Simulation summary

Within binary-encounter-Bethe (BEB) theory on Hartree-Fock orbitals with an ωB97M-V threshold, gaseous SeOBr (name: bromooxoselenium) (remark: not checked against measurements) is found to have an electron-impact ionization rate coefficient (Maxwellian electrons, kT = 2 eV) of 2.1e-16 m³/s, an electron-impact ionization rate coefficient (Maxwellian electrons, kT = 3 eV) of 1.8e-15 m³/s, an electron-impact ionization rate coefficient (Maxwellian electrons, kT = 5 eV) of 1.2e-14 m³/s and an electron-impact ionization rate coefficient (Maxwellian electrons, kT = 10 eV) of 6.1e-14 m³/s.